Calculated properties

crystal & system & method & remark & d(C–Si) at the TS (bond formed) [Å] & d(In–Si) at the TS (bond formed) [Å] & transition-state interatomic distance of the In–C bond broken in the reaction [Å] & lower bound on the imaginary frequency of the transition state [1/cm] \\
\hline
otherwise clean Si(001)-(2×1) surface & reaction In(CH3)2* → InCH3* + CH3* (decomposition of an adsorbed fragment; the group's CH3 moves to a surface Si atom that is three or more bonds from its site, and its In atom bonds to a surface Si atom that is two bonds from its site) at the two atoms of one dimer (Si-In(CH3)2 and Si-CH3), slab model with a 2.36 nm² lateral cell & r2SCAN+rVV10 & the surface rearranged as it relaxed & 2.71 & 3.97 & 2.28 & 105 \\